At the SevenNet-0 (machine-learned potential) level, WVMo2O8 [Pmmm] (remark: doubtful: it relaxed to a cell whose proportions differ from the given one's by over 8%) shows a min. optical phonon freq. at Γ (imag. as negative) of 72.28 cm-1.
At the DFT-PBE level, a nanosheet of cadmium oxide (remark: doubtful) shows a separation of the outermost nuclei along the surface normal of 0.315 Å.
At the PET-OMAD-S (machine-learned potential) level, Mo1 Se6 W1 [P4/mmm, no. 123] shows a polycrystalline shear modulus in the Voigt-Reuss-Hill approximation of 24.92 GPa, a Young's modulus E in the Hill approximation of 67.76 GPa, an elastic constant C11 of 113.0 GPa, an elastic constant C12 of 94.61 GPa, an elastic constant C13 of 33.49 GPa and an elastic constant C33 of 174.8 GPa.
According to PBE0@PBE, Ba1 O6 Sr1 Zr2 [Amm2, no. 38] has a computed E_gap of 5.8 eV.
At the DFT-PBEsol level, PbMgSSe [P4/mmm] shows a volume of 24 Å^3/atom.
According to DFT-r2SCAN, Al2 Lu1 O6 Y1 [P-3m1, no. 164] (under biaxial strain of +0.8% in the (0001) plane) has a computed E_gap of 4.2 eV.
According to PET-OMat-S+D3(BJ) (machine-learned potential), Ga1 In3 N4 [P-43m, no. 215] has a volume of 15 Å^3/atom.
At the PBE+U level, K2 Ni3 O14 Si5 [P-1, no. 2] shows a volume of 12 Å^3/atom.
At the MACE-MPA-0 (machine-learned potential) level, Ga2 Ge1 O6 Zn1 [P-6m2, no. 187] shows a volume of 11 Å^3/atom.
At the PET-MAD-S 1.6+D3(BJ) (machine-learned potential) level, La2PbS4 [I-42d] (-3% uniaxial strain along [110]) shows a volume of 24 Å^3/atom.
According to DFT-PBE, Mo1 O2 V1 [P-3m1, no. 164] (remark: doubtful) has a formation energy of -1.3 eV per atom.
According to DFT-PBEsol, ZnAg2Sn [Fm-3m] has a crystal density of 9.116 g/cm3, a mean nearest-neighbour distance of 2.871 Å, a length of lattice vector a of 6.629 Å and an average distance from the Zn site to its 8 nearest neighbors of 2.871 Å.